DFT (r2SCAN) gives rhombohedral Ga₂InRhSc₄ (R3̄m) an electrons per atom (filled shells, Sc 3d) of 1.9, a band centre from the Fermi level (filled shells, Sc 3d) of -2.13 eV, an electrons per atom (filled shells, Rh 4d) of 8.4, a band centre from the Fermi level (filled shells, Rh 4d) of -2.80 eV, an electrons per atom (filled shells, In 5s) of 1.2 and a band centre from the Fermi level (filled shells, In 5s) of -6.29 eV.
DFT (r2SCAN) predicts that trigonal ScBiTeO₆ (P3̄1c) has an electrons per atom (filled shells, Te 5s) of 0.7, a band centre from the valence band top (filled shells, Te 5s) of -9.80 eV, an electrons per atom (filled shells, Te 5p) of 1.2, a band centre from the valence band top (filled shells, Te 5p) of -5.83 eV, an electrons per atom (filled shells, O 2p) of 5.0 and a band centre from the valence band top (filled shells, O 2p) of -2.95 eV.
DFT (r2SCAN) predicts that monoclinic Ni₄TiZr₂As₄ (Pm) has an electrons per atom (filled shells, As 4s) of 1.6, a band centre from the Fermi level (filled shells, As 4s) of -12.20 eV, an electrons per atom (filled shells, As 4p) of 3.8 and a band centre from the Fermi level (filled shells, As 4p) of -4.41 eV.
DFT (r2SCAN) gives orthorhombic Ga₈Rh₃La₃ (Immm) an electrons per atom (filled shells, Ga 4s) of 1.0, a band centre from the Fermi level (filled shells, Ga 4s) of -6.60 eV, an electrons per atom (filled shells, Ga 4p) of 2.1 and a band centre from the Fermi level (filled shells, Ga 4p) of -3.03 eV.
r2SCAN+rVV10 gives monoclinic MoNb₂Se₂S₄ (Cm) an electrons per atom (filled shells, Nb 4d) of 4.0, an electrons per atom (filled shells, Mo 4d) of 5.2, a band centre from the Fermi level (filled shells, Mo 4d) of -2.66 eV, an electrons per atom (filled shells, Se 4p) of 4.2, a band centre from the Fermi level (filled shells, Se 4p) of -3.17 eV and an electrons per atom (filled shells, S 3p) of 4.4.
DFT (r2SCAN) predicts that monoclinic PdSr₂P₃ (P2₁/c) has an electrons per atom (filled shells, Pd 4d) of 9.4, a band centre from the Fermi level (filled shells, Pd 4d) of -3.34 eV, an electrons per atom (filled shells, P 3p) of 4.0 and a band centre from the Fermi level (filled shells, P 3p) of -3.39 eV.
DFT (r2SCAN) gives monoclinic PdBiCa₂O₆ (P2₁/c) an electrons per atom (filled shells, O 2p) of 5.1 and a band centre from the Fermi level (filled shells, O 2p) of -3.38 eV.
DFT (r2SCAN) gives LaY2Ir9 (R-3m) an electrons per atom (filled shells, La 5d) of 2.3, a band centre from the Fermi level (filled shells, La 5d) of -3.13 eV, an electrons per atom (filled shells, La 4f) of 0.2, a band centre from the Fermi level (filled shells, La 4f) of -2.00 eV, an electrons per atom (filled shells, Y 4d) of 2.1 and a band centre from the Fermi level (filled shells, Y 4d) of -2.77 eV.